Computed values

| formula | space group | functional | result |
|---|---|---|---|
| TbPo | No. 225 | r2SCAN+rVV10 | Tb-5d N(EF) per eV per Tb atom 1.04; Po-6p N(EF) per eV per Po atom 0.081 |
| MgNiSn | No. 216 | r2SCAN | Ni-3d N(EF) per eV per Ni atom 0.54; Sn-5s N(EF) per eV per Sn atom 0.051; Sn-5p N(EF) per eV per Sn atom 0.67 |
| ZrRhPdCu | No. 216 | r2SCAN | Zr-4d N(EF) per eV per Zr atom 0.69; Rh-4d N(EF) per eV per Rh atom 0.32; Pd-4d N(EF) per eV per Pd atom 0.18; Cu-3d N(EF) per eV per Cu atom 0.085 |
| Ni₄InSb | No. 63 | r2SCAN | Ni-3d N(EF) per eV per Ni atom 0.59; In-5s N(EF) per eV per In atom 0.029; In-5p N(EF) per eV per In atom 0.34; Sb-5s N(EF) per eV per Sb atom 0.060; Sb-5p N(EF) per eV per Sb atom 0.23 |
| Cu₃Ru₄O₁₂ | No. 204 | r2SCAN+U | Cu-3d N(EF) per eV per Cu atom 0.029; Ru-4d N(EF) per eV per Ru atom 0.77; O-2p N(EF) per eV per O atom 0.12 |
| CaLaBiO | No. 129 | r2SCAN+rVV10 | Ca-3d N(EF) per eV per Ca atom 0.038; La-5d N(EF) per eV per La atom 0.19; La-4f N(EF) per eV per La atom 0.037; Bi-6s N(EF) per eV per Bi atom 0.001; Bi-6p N(EF) per eV per Bi atom 0.39; O-2p N(EF) per eV per O atom 0.037 |
| La₂CuSn₃ | No. 69 | r2SCAN | La-5d N(EF) per eV per La atom 0.69; La-4f N(EF) per eV per La atom 0.062; Cu-3d N(EF) per eV per Cu atom 0.066; Sn-5s N(EF) per eV per Sn atom 0.021; Sn-5p N(EF) per eV per Sn atom 0.13 |
| Pd₂MnIn | No. 225 | r2SCAN | Pd-4d N(EF) per eV per Pd atom 0.23; Mn-3d N(EF) per eV per Mn atom 0.29; In-5s N(EF) per eV per In atom 0.074; In-5p N(EF) per eV per In atom 0.53 |
| SrNiGe | No. 12 | r2SCAN | Sr-4d N(EF) per eV per Sr atom 0.34; Ni-3d N(EF) per eV per Ni atom 0.58; Ge-4s N(EF) per eV per Ge atom 0.029; Ge-4p N(EF) per eV per Ge atom 0.53 |
| NdPt5 | P6/mmm | r2SCAN | Nd-5d N(EF) per eV per Nd atom 0.26; Pt-5d N(EF) per eV per Pt atom 0.62 |
| BaMg₂IrIn | No. 123 | r2SCAN | Ba-5d N(EF) per eV per Ba atom 1.10; Ir-5d N(EF) per eV per Ir atom 0.40; In-5s N(EF) per eV per In atom 0.006; In-5p N(EF) per eV per In atom 0.34 |
| Ca3ScHf2P6 | C2/m | r2SCAN | Ca-3d N(EF) per eV per Ca atom 0.095; Sc-3d N(EF) per eV per Sc atom 0.10; Hf-5d N(EF) per eV per Hf atom 0.10; P-3p N(EF) per eV per P atom 0.32 |
| ZrCoIrZn | No. 216 | r2SCAN | Zr-4d N(EF) per eV per Zr atom 0.35; Co-3d N(EF) per eV per Co atom 0.38; Ir-5d N(EF) per eV per Ir atom 0.22; Zn-3d N(EF) per eV per Zn atom 0.010 |
| Mg₅Pt₃ | No. 140 | r2SCAN | Pt-5d N(EF) per eV per Pt atom 0.15 |
| Zr3CoNiPtAl3 | P-6 | r2SCAN | Zr-4d N(EF) per eV per Zr atom 0.55; Co-3d N(EF) per eV per Co atom 0.48; Ni-3d N(EF) per eV per Ni atom 0.29; Pt-5d N(EF) per eV per Pt atom 0.23; Al-3p N(EF) per eV per Al atom 0.29 |
| Rb₃Sc₂PaTe₆ | No. 12 | r2SCAN+rVV10 | Sc-3d N(EF) per eV per Sc atom 1.73; Pa-6d N(EF) per eV per Pa atom 0.96; Pa-5f N(EF) per eV per Pa atom 2.24; Te-5s N(EF) per eV per Te atom 0.005; Te-5p N(EF) per eV per Te atom 0.057 |